Simulation summary

We ran rSCAN on V2Si2O7 (#227) and found that its magnetic moment per atom is 0.36 μ_B/atom.